Simulation summary

crystal; system; theory; remark; result
SiCl₃CH₂CHCH₂* -> SiCl₂CH₂CHCH₂* + Cl* on RhSi(011) with the MnP structure, Si-terminated, in the b < a < c setting; -; r2SCAN+rVV10//rev-vdW-DF2; the same calculation in rev-vdW-DF2 missed its lab check; "activation energy from the adsorbed reactant 1.05 eV; saddle-point energy with respect to the gaseous reactant -0.20 eV"
first transition state in the aqueous oxidation of the Ge-Ge bond of Ge(GeH3)(OH)2-GeH3 (a cluster model of germanium) by peracetic acid; "3 further explicit waters, etchant at 1 mol/L, multistep oxidation; at this point: Ge-O forms and 2 H transfers"; B3LYP-D4/C-PCM; -; "r(Ge–Ge_leaving) 2.449 Å; imaginary frequency (absolute value) 711 cm^-1; germanium–oxygen separation along the forming bond 2.816 Å; ∠(incoming group···central atom–leaving group) 75 degrees"
low-density amorphous structure of InGaZnO₄ at 4.75 grams per cubic centimetre; "O atom (neighbours Zn at 1.88 Å (which has 3 O), Zn at 1.92 Å (4 O), In at 2.08 Å (6 O); 2.48 Å from the defect) with the most spin in its sphere at interstitial H (charge 0; as H on metal; nearest metals Zn at 1.6 Å, In at 2.1 Å, Zn at 3.2 Å, In at 3.5 Å and Ga at 3.6 Å)"; HSE06 on r2SCAN geometries; "a learned potential made the glass; the structure isn't a minimum in HSE06; this form is never the stable one in HSE06"; "s-like net spin within the atom's PAW radius 0.006 electrons; atomic p spin population (PAW sphere) 0.188 electrons"
the gas-phase protolysis SiHCl3 + CH3CH(CH3)OH → SiHCl2OCH(CH3)2 + HCl; -; transition-state theory with Eckart tunneling on ωB97M-V//ωB97X-D3(BJ); this method missed its lab check on rates; "log₁₀[k∞(100 °C)/(cm³ molec⁻¹ s⁻¹)] -21.1; log₁₀[k∞(200 °C)/(cm³ molec⁻¹ s⁻¹)] -19.9; log₁₀[k∞(300 °C)/(cm³ molec⁻¹ s⁻¹)] -19.1; log₁₀[k∞(400 °C)/(cm³ molec⁻¹ s⁻¹)] -18.6"
an O vacancy in amorphous In-Zn oxide (In:Zn = 1:5); 24 sampled sites that can trap electrons, Fermi level at the conduction band minimum; HISS; "a learned potential made the glass; not checked against measurements"; "percentage of sites whose stable charge state is 0 50 %; percentage of sites whose stable charge state is +2 50 %"
unsupported ultrathin film of alpha-phase Al₂O₃ (corundum, R-3c) consisting of 8 cation layers parallel to (0001); orientation given for a 4.8 × 4.8 × 13.0 Å bulk cell, each surface carrying 1 adsorbed NH₃ per 20 Å²; r2SCAN on r2SCAN+rVV10 geometries; "not checked against measurements; sensitive to the arrangement of H"; magnitude of the vacuum-level step across the film 0.00 eV
amorphous In-Ga oxide (In:Ga = 3:1); "In atom (neighbours O at 2.06, 2.09, 2.09 and 2.10 Å; nearest metal Ga at 3.18 Å; 2.3 Å from the defect) at an O vacancy (charge +1; the missing O was bonded to 4 In; nearest metals In at 2.0 Å, In at 2.3 Å, In at 2.6 Å, In at 3.4 Å and In at 3.9 Å)"; HSE06 on r2SCAN geometries; "not checked against measurements; a learned potential made the glass; it may ionize in a larger cell; this method's Ga and In couplings were 30 to 70% too small in two measured radicals; the isotropic part lacks core polarization; this form is never the stable one in HSE06"; "¹¹⁵In isotropic hyperfine coupling constant 584 MHz; ¹¹⁵In A-tensor principal value (smallest by absolute value) 562 MHz; A_mid(¹¹⁵In) (hyperfine principal value of intermediate magnitude) 564 MHz; largest-magnitude principal value of the ¹¹⁵In hyperfine tensor 625 MHz"
180-degree domain wall lying in (100) in ferroelectric Pca21 ZrO₂; with the tetragonal pattern reversed and the polar layers in register, strained across the polar axis by 0% along a and -3% along b; LDA on r2SCAN+rVV10 geometries; not checked against measurements; "wall energy 154.3 mJ/m²; activation energy for concerted one-step motion of the full wall with oxygen crossing the cation plane 44.7 mJ/m²"
the gas-phase dissociation Si(SiCl3)Cl2⁻ → Si(SiCl3)Cl + Cl⁻; -; ωB97M-V//ωB97X-D3(BJ); not checked against measurements; dissociation energy at 0 K 2.99 eV
isolated neutral He–Bi atom pair; zero of energy at infinitely separated atoms, lowest electronic state obtained; scalar-relativistic r2SCAN; "not checked against measurements; lacks spin-orbit coupling, which matters here"; "interaction energy at a separation of 1.2 Å 13.23 eV; interaction energy at a separation of 1.3 Å 9.097 eV; interaction energy at a separation of 1.4 Å 6.430 eV; interaction energy at a separation of 1.5 Å 4.702 eV; interaction energy at a separation of 1.6 Å 3.581 eV; interaction energy at a separation of 1.8 Å 2.385 eV"
the aqueous conversion of [W(OH)5(H2O)]⁻ (distorted octahedral, triplet) to [WO(OH)3]⁻ (square planar, singlet); balanced by liquid water; ωB97M-V/SMD//B3LYP-D4 with no outer waters; not checked against measurements; standard Gibbs energy change at 25 °C 3.0 kJ mol⁻¹
low-cristobalite SiO₂(101) (single-silanol coverage: 4.9 nm⁻²); loss peak (mostly the O-H stretch of OH bonded to Si) in the infrared difference spectrum (after less before, reacting groups only, field normal to the surface, 20 cm-1 line width) of the step O-H* + SiH2I2 → O-SiH2I* + HI, cell area 1.6 nm²; r2SCAN+rVV10; "such values missed their lab check in r2SCAN+rVV10; the product may have lower forms"; harmonic normal-mode frequency 3773 cm^-1
reaction SiH2I2* → SiHI2* + H* on Si-terminated CoSi2(111) precovered with 4.0 (Cp) per nm²; surface cell area 1.49 nm²; RPBE//rev-vdW-DF2; the reactant is unbound in this method, so this means little; activation energy from the adsorbed reactant 1.73 eV
atomic O adsorbed on GaN(0001), with H on three in four of the top Ga atoms; adsorbate loading of 0.95 per nm²; r2SCAN+rVV10; "the slab has an unscreened polarization field; at best metastable, as a reacted form is lower in r2SCAN+rVV10; a bond of the surface opens"; "net charge of the adsorbed species by Bader partitioning -0.83 e; shift in the local vacuum level above the surface upon adsorption 0.12 eV; absolute Hirshfeld spin moment of the adsorbate 0.00 μ_B"
clean TiN (100) facet; "reaction [CH3S]* + Ru(tmm)(CO)3 → [CH3S]Ru(tmm)(CO)2* + CO (Ru(tmm)(CO)3 = tricarbonyl(trimethylenemethane)ruthenium) at a full inhibitor layer of methanethiol (bound by MeSH → CH3S* + ½ H2; 6.2 per nm²), 1.78 nm² supercell"; r2SCAN+rVV10; an unconfirmed saddle; "reacting Ru–S bond distance at the saddle point 3.47 Å; reacting Ru–C bond distance at the saddle point 3.11 Å"
amorphous ternary oxide containing indium and zinc in a mole ratio of 1 to 2; "In atom (neighbours O at 2.13, 2.13, 2.17, 2.20, 2.25 and 2.35 Å; nearest metal Zn at 3.11 Å; 5.24 Å from the defect) at an O vacancy holding one H (charge 0; as H on metal; the missing O was bonded to 3 Zn; nearest metals Zn at 1.6 Å, Zn at 1.7 Å, Zn at 2.8 Å, Zn at 3.1 Å and In at 3.2 Å)"; HSE06 on r2SCAN geometries; "a learned potential made the glass; this form is never the stable one in HSE06"; "s-like net spin within the atom's PAW radius 0.001 electrons; atomic p spin population (PAW sphere) 0.000 electrons; d-orbital spin population in the atom's PAW sphere 0.000 electrons"
bare Mo(110); "MoOCl4 adsorbed on a full inhibitor layer of bis(dimethylamino)dimethylsilane (bound by SiMe2(NMe2)2 → SiC6H17N2* + ½ H2; 2.0 per nm²), 1.54 nm² cell"; rev-vdW-DF2//r2SCAN+rVV10; "not checked against measurements; the adsorbed precursor is ionized, so this holds only at about one per cell"; molecular adsorption energy (negative if bound) -2.53 eV
clean W(110); "C atom (bonded to 3 H and N; one of 6 alike) of intact adsorbed HfCp(NMe2)3, coverage = 0.88/nm2"; r2SCAN ΔSCF on r2SCAN+rVV10 geometries; its lab check passed, but had no case like this; C 1s core-level binding energy relative to EF (calibrated against one experimental peak) 285.57 eV
amorphous In-Zn oxide (In:Zn = 1:1); "O atom (bonded to 1 In and 3 Zn; 2.49 Å from the defect) at interstitial H (charge +1; as a hydroxyl; nearest metals Zn at 2.5 Å, In at 2.6 Å, In at 2.6 Å, Zn at 2.6 Å and Zn at 2.9 Å)"; r2SCAN; "such values missed their lab check; a learned potential made the glass; includes a lasting rearrangement of the glass"; "¹⁷O quadrupolar coupling constant C_Q -2.47 MHz; electric field gradient asymmetry parameter 0.87"
clean Ni(100); "surface Ni atom (bonded to 8 Ni; level with the surface's top heavy atom; one of 16 alike)"; r2SCAN on r2SCAN+rVV10 geometries; -; "net Bader charge of the nickel atom in the ground state -0.01 e; Bader charge on Ni in the core-hole state, including the charge of the hole 0.13 e; ground-state μ_spin(Ni) 0.81 μ_B; local spin moment of Ni in the presence of the core hole -0.02 μ_B"
clean Cu(111); ordered monolayer of the phosphonic acid C11H26NO3P (R-PO(OH)2 → RPO3H* + ½ H2, R = 11-aminoundecyl), Γ = 4.55 molecules nm⁻², 1/cell; BEEF-vdW on rev-vdW-DF2 geometries; not checked against measurements; "monolayer formation energy per molecule from the uncoated substrate and the vapor (negative values favorable) -1.45 eV; work function of the bare surface 4.98 eV"
As in place of one Si atom 0.5 Å below the Si-terminated tetragonal MoSi2(112) surface; -; rev-vdW-DF2; this method missed its lab check on pure metals; "formation energy of substitutional As at the Si site relative to AsH₃(g) − 3/2 H₂(g) and Si(s) -1.13 eV; energy change on moving the impurity to this site from an equivalent site 4.4 Å below the surface -0.91 eV"
the aqueous cleavage of the Si-N bond of Si(NH2)2F-NHSiH3 (a cluster model of silicon nitride) by acid hydrolysis with H3O⁺; 4 further explicit waters, etchant at 1 mol/L, associative path; LC-ωPBE-D3(BJ)/SMD//B3LYP-D4; "this method missed its lab check; in ωB97M-V/SMD it lies below a neighboring minimum, so is no barrier from that side"; ΔG‡(TS2, H transfer) measured from the separated reactants at 25 °C -24.0 kJ mol⁻¹
solid C8H24O12Si8 (SMILES C[Si]12O[Si]3(C)O[Si]4(C)O[Si](C)(O1)O[Si]1(C)O[Si](C)(O2)O[Si](C)(O3)O[Si](C)(O4)O1); molecular crystal, SG R-3, 1 f.u./primitive cell; rev-vdW-DF2; "this method missed its lab check on differences between like compounds; probably too high, as the crystal has no thermal expansion or disorder"; molar sublimation entropy Δ_subS_m(298 K, 1 bar) 209 J/(mol K)